PBEsol gives AlW2 [I4/mcm] a lowest optical-branch frequency at the BZ center (negative for an imaginary mode) of 93.20 cm-1. EAM (force field) gives gamma′-AlNi3 (uniaxial [001] strain of -1%) a lowest optical-branch frequency at the BZ center (negative for an imaginary mode) of 215.2 cm-1. vdW-DF3-opt1 predicts that KHI2 [I4/mcm] (+1.5% biaxial strain in the (001) plane) has a lowest optical-branch frequency at the BZ center (negative for an imaginary mode) of 30.69 cm-1. SOGGA11 predicts that PbGa2PdCa [I4mm] (remark: doubtful: it relaxed to a cell whose proportions differ from the given one's by over 8%) has a lowest optical-branch frequency at the BZ center (negative for an imaginary mode) of -35.17 cm-1. HSE06 gives Ti3N [Cmmm] (on the lattice of Ti3O) a lowest optical-branch frequency at the BZ center (negative for an imaginary mode) of 180.5 cm-1. PBEsol gives SrO2 [Cmcm] (+2.25% strain along [001], no Poisson relaxation) a lowest optical-branch frequency at the BZ center (negative for an imaginary mode) of 101.3 cm-1, an average ε_∞ of 2.854 and a mean long-wavelength refractive index of 1.689. PBEsol gives Bi4Zr4Ag3Zn [I4mm] a lowest optical-branch frequency at the BZ center (negative for an imaginary mode) of 56.96 cm-1. PBEsol predicts that La2CF2 [P-3m1] has a lowest optical-branch frequency at the BZ center (negative for an imaginary mode) of 92.03 cm-1. SevenNet-0 (machine-learned potential) predicts that Pd2ZrLaGe2 [P-3m1] (using the LaZrNi2Ge2 cell parameters) has a lowest optical-branch frequency at the BZ center (negative for an imaginary mode) of 37.07 cm-1. HSE06 gives ZnAu2AlBa [I-4m2] a lowest optical-branch frequency at the BZ center (negative for an imaginary mode) of 58.36 cm-1. rVV10 gives GeSeS [P2/m] (using the SiSeS cell parameters) a lowest optical-branch frequency at the BZ center (negative for an imaginary mode) of 78.64 cm-1. PET-OMat-S (machine-learned potential) gives In3PSb2 [Imm2] a lowest optical-branch frequency at the BZ center (negative for an imaginary mode) of 42.48 cm-1, a κ_l,avg (300 K) of 8.730 W/m-K and an average κ_L at room temperature (isotopically pure) of 8.763 W/m-K.